{"compound": "zinc platinum arsenide ZnPtAs", "space_group": "F-43m, No. 216", "method": "DFT (PBEsol)", "formation energy per atom [eV per atom]": -0.3}
{"compound": "nickel gallium germanide Ni3Ga2Ge", "space_group": "P-3m1, No. 164", "method": "r2SCAN meta-GGA", "formation energy per atom [eV per atom]": -0.2}
{"compound": "W3Te2S4", "space_group": "P1, No. 1", "method": "MACE-MPA-0 (machine-learned potential)", "remark": "doubtful: it includes the strain energy of another functional's geometry", "formation energy per atom [eV per atom]": -0.5}
{"compound": "CrB-type TiB", "method": "PET-OMAD-S (machine-learned potential)", "formation energy per atom [eV per atom]": -0.9, "lab value": "TiB (Pnma): formation enthalpy -160.25 kJ/mol, or -0.83044 eV/atom (298 K)"}
{"compound": "LaSeO3F", "space_group": "P21/m, No. 11", "method": "DFT (PBEsol)", "formation energy per atom [eV per atom]": -2.4}
{"compound": "B3As2N", "space_group": "P3m1, No. 156", "method": "DFT-LDA", "formation energy per atom [eV per atom]": 0.0}
{"compound": "intermetallic FePd5", "space_group": "P-62m, No. 189", "method": "DFT (PBEsol)", "remark": "doubtful: two programs disagree under PBEsol", "formation energy per atom [eV per atom]": -0.1}
{"compound": "Y4Au3Zn", "space_group": "P4/mmm", "method": "vdW-DF2", "formation energy per atom [eV per atom]": -0.8}
{"compound": "La2CdSi", "space_group": "Pmmm", "method": "r²SCAN+SOC", "formation energy per atom [eV per atom]": -0.5}
{"compound": "Ag2GeTe3", "space_group": "Cmc21, No. 36", "method": "DFT (PBEsol)", "formation energy per atom [eV per atom]": 0.0}
{"compound": "cesium potassium palladium hydride CsKPdH2", "space_group": "R3m, No. 160", "method": "PET-OMat-S (machine-learned potential)", "formation energy per atom [eV per atom]": -0.3}
{"compound": "lithium ruthenium bismuth oxide LiRuBi2O6", "space_group": "R3, No. 146", "method": "rVV10", "remark": "not the ground state", "formation energy per atom [eV per atom]": -1.5}
{"compound": "intermetallic VCu2Pd", "space_group": "I4/mmm, No. 139", "method": "DFT (PBEsol)", "formation energy per atom [eV per atom]": -0.1}
{"compound": "Cd6SeTe5", "space_group": "R3, No. 146", "method": "HSE06 hybrid DFT", "remark": "doubtful: it includes the strain energy of another functional's geometry", "formation energy per atom [eV per atom]": -0.6}
{"compound": "tantalum selenide Ta3Se", "space_group": "Pm-3n, No. 223", "method": "HSE06 hybrid DFT", "formation energy per atom [eV per atom]": 0.0}
{"compound": "intermetallic Cu2Ir", "space_group": "Cmcm, No. 63", "method": "DFT-LDA", "formation energy per atom [eV per atom]": 0.2}
{"compound": "OsPSb", "space_group": "Pmn21", "method": "r2SCAN meta-GGA", "formation energy per atom [eV per atom]": -0.3}
{"compound": "GeSi10C", "space_group": "P3m1, No. 156", "method": "r2SCAN meta-GGA", "formation energy per atom [eV per atom]": 0.2}
{"compound": "Re2MoS4Se2", "space_group": "P-6m2, No. 187", "method": "MS0", "remark": "doubtful: it includes the strain energy of another functional's geometry", "formation energy per atom [eV per atom]": -0.3}
{"compound": "SrNi3", "space_group": "R-3m", "method": "RPA@r²SCAN", "remark": "doubtful: it includes the strain energy of another functional's geometry", "formation energy per atom [eV per atom]": 0.0}
{"compound": "In2CO", "space_group": "R-3m, No. 166", "method": "r²SCAN+rVV10", "formation energy per atom [eV per atom]": -0.2}
{"compound": "PbLaZnNbO6", "space_group": "R3, No. 146", "method": "SevenNet-0 (machine-learned potential)", "formation energy per atom [eV per atom]": -2.3}
{"compound": "intermetallic ZrFe5", "space_group": "F-43m, No. 216", "method": "DFT-LDA", "remark": "doubtful: it includes the strain energy of another functional's geometry", "formation energy per atom [eV per atom]": -0.1}
{"compound": "NiPbO3", "space_group": "R-3", "method": "r²SCAN+rVV10", "formation energy per atom [eV per atom]": -1.1}
{"compound": "Mg2ScAg", "space_group": "P4mm", "method": "WC", "remark": "doubtful: it includes the strain energy of another functional's geometry", "formation energy per atom [eV per atom]": -0.2}
{"compound": "CsCu3O2", "space_group": "P-3m1", "method": "DFT (PBEsol)", "formation energy per atom [eV per atom]": -0.7}
{"compound": "Al3PSb2", "space_group": "P3m1, No. 156", "method": "r2SCAN meta-GGA", "formation energy per atom [eV per atom]": -0.3}
{"compound": "defect zinc-blende Si3P4", "method": "vdW-DF", "formation energy per atom [eV per atom]": -0.1}
{"compound": "ordered HgS0.4Te0.6", "space_group": "Imm2, No. 44", "method": "N12", "formation energy per atom [eV per atom]": -0.1}
{"compound": "Sn2Si", "space_group": "P3m1", "method": "r2SCAN meta-GGA", "formation energy per atom [eV per atom]": 0.1}
{"compound": "InAl3As3P", "space_group": "P3m1, No. 156", "method": "DFT (PBEsol)", "formation energy per atom [eV per atom]": -0.4}
{"compound": "intermetallic NiAuAl2", "space_group": "P3m1, No. 156", "method": "SevenNet-l3i5 (machine-learned potential)", "formation energy per atom [eV per atom]": -0.1}